Calculated properties

With r²SCAN, we obtain for Pt2Pd4Si3 (Amm2) a formation energy of -0.72 eV/atom.